Computed values

[r²SCAN] In₂TeSe₂ (space group R3̄m, rhombohedral): total magnetic moment per atom = 0.00 μ_B/atom
[DD-r²SCANH with spin-orbit coupling] Ga₂ZnGeN₄ (space group Pmn2₁, orthorhombic): difference between the lowest direct and fundamental band gaps (E_dir − E_g) in DD-r2SCANH = 0.00 eV
[HSE06 without dispersion (on r²SCAN+rVV10's structures)] tetradymite (Bi₂Te₂S) (space group R3̄m, rhombohedral), scheme: MBD-FI, parts: layers: exfoliation energy per unit area from dispersion-uncorrected HSE06 = 0.7 meV/Å²
[r²SCAN] CdAlSbS (space group Pca21): V/N = 27.0 Å^3/atom
[HSE06+D3] Bi₄Sb₂Se₃ (space group P3̄m1, trigonal): V/N = 28.3 Å^3/atom
[r²SCAN with the RPA's correction] YZr3N4 (space group Pm-3m), neutral N vacancy: V_N formation energy (RPA-corrected) = 3.28 eV
[HSE06] Cd₂SiCAs₄ (space group I4̄, tetragonal): theoretical lowest direct bandgap = 1.13 eV
[r²SCAN+rVV10] cubic Ti₂CuS₄: ΔH_f = -1.38 eV per atom